Formula  Symmetry  Functional  Result
monoclinic PbAlBrCl4  C2/m  r2SCAN+SOC  valence-band spin splitting Δv 0.00 meV; valence-band spin-splitting coefficient α 0.00 eV Å; conduction-electron spin splitting 0.00 meV; conduction-band spin-splitting coefficient α 0.00 eV Å
tetragonal RbNaMg2As2  P4mm  r2SCAN+SOC  valence-band spin splitting Δv 0.00 meV; conduction-electron spin splitting 0.00 meV; conduction-band spin-splitting coefficient α 0.09 eV Å
Tl2SrThCl8  Pmmm  r2SCAN+SOC  valence-band spin splitting Δv 0.00 meV; valence-band spin-splitting coefficient α 0.00 eV Å; conduction-electron spin splitting 0.00 meV; conduction-band spin-splitting coefficient α 0.00 eV Å
NbTeI3  P2/c  r2SCAN+SOC  valence-band spin splitting Δv 0.00 meV; valence-band spin-splitting coefficient α 0.00 eV Å; conduction-electron spin splitting 0.00 meV; conduction-band spin-splitting coefficient α 0.00 eV Å